r2SCAN run on ScHf2ZrN4 (space group P2/m), neutral Hf vacancy (site 1 of 2), 32-atom cell finished: average nearest-neighbor outward relaxation at the defect site = 0.121 Å, largest atomic shift in the host crystal = 0.131 Å
SevenNet-l3i5 (machine-learned potential) run on AlCuCoTa (space group P4mm), gold substituting for cobalt, substitution level 1/8 finished: substitution energy = 1.21 eV
PET-OMat-S (machine-learned potential) run on Sn6Cu3Co (space group P21/c) finished: formation energy from the elements = 0.02 eV/atom
PBEsol run on Cs2LiDyBr6 (space group P4/mmm) finished: net magnetic moment μ = 0.50 μB/atom
HSE06 run on Ag3Pd5 (space group Fmmm) finished: DOS within ~0.2 eV of EF = 0.416 states/eV per atom
MS1 run on Au3LaAs2 (space group P-1) finished: DOS within ~0.4 eV of EF = 0.198 states/eV per atom
PET-OMat-S (machine-learned potential) run on Sn2CdPbTe4 (space group Pmmm) finished: volume per atom = 32.5 Å³ per atom
MS-PBEl run on NbTi (space group I4/mmm), neutral antisite titanium on the niobium sublattice (site 2 of 2), 32-atom supercell finished: DOS within ~0.4 eV of EF = 1.581 states/eV per atom
PBEsol run on Hf5Pd3 (space group P4/mmm), (110) surface, 9.1 Å film finished: WF = 3.90 eV
PET-MAD-S 1.6 (machine-learned potential) run on PtRh2MgB (space group P4/mmm), phosphorus substituting for boron, substitution level 1/8 finished: substitution energy = 0.89 eV
r2SCAN run on Ba4NiO6 (space group R-3c), neutral Ni vacancy, 44-atom cell finished: average nearest-neighbor outward relaxation at the defect site = 0.559 Å, largest atomic shift in the host crystal = 0.577 Å
MACE-MPA-0+D3(BJ) (machine-learned potential) run on Zr3GeO8 (space group Fmm2), sulfur substituting for oxygen (3-fold site), substitution level 1/16 finished: substitution energy = 4.12 eV
PBEsol run on GaIn2As3 (space group C2221), (110)-oriented surface, slab thickness = 11.3 Å finished: electron affinity χ = 3.91 eV
r2SCAN run on CrV4Ti (space group C2/m), neutral interstitial carbon atom, 24-atom supercell finished: largest atomic shift in the host crystal = 0.195 Å
r2SCAN run on TaWMoP3 (space group R3), V substituting for W, 1 in 4 finished: DOS within ~0.4 eV of EF = 0.454 states/eV per atom
r2SCAN run on ordered CdS0.75Te0.25 (space group Cm) finished: absorption edge at α = 10 μm⁻¹ = 2.909 eV, power reflection coefficient at 589 nm = 21.01 %, 589 nm refractive index = 2.674, k (589 nm) = 0.210, 193 nm refractive index = 1.710, k (193 nm) = 1.886
HISS+SOC run on BiGaO3 (space group P21/c) finished: calculated band gap Eg = 4.49 eV
MS-PBEl run on Al5Cu2CoRu (space group Imm2), (010)-oriented surface, slab thickness = 6.2 Å finished: net magnetic moment μ = 0.15 μB/atom
PBEsol run on AlGa3PAs3 (space group P3m1), (11-20)-oriented surface, slab thickness = 9.9 Å finished: electron affinity χ = 3.99 eV
HSE06 run on PtSrBaSi (space group R3m), (11-20)-oriented surface, slab thickness = 10.7 Å finished: WF = 2.58 eV
r²SCAN+D3(BJ) run on Hf4SSe6Te (space group P3m1), neutral vacancy on the selenium sublattice (site 1 of 6), 36-atom supercell finished: DOS within ~0.4 eV of EF = 0.296 states/eV per atom
r2SCAN run on Al2PtRu (space group P4/mmm), palladium substituting for platinum, substitution level 1/8 finished: substitution energy = 0.43 eV
r²SCAN+SOC run on AgAu2 (space group I41/amd), neutral antisite silver on the gold sublattice (next to 4 Ag and 8 Au), 24-atom supercell (remark: doubtful) finished: DOS within ~0.4 eV of EF = 0.298 states/eV per atom
r2SCAN run on ZnPt5Rh4 (space group P4/mmm), (101)-oriented surface, slab thickness = 5.4 Å finished: DOS within ~0.2 eV of EF = 1.536 states/eV per atom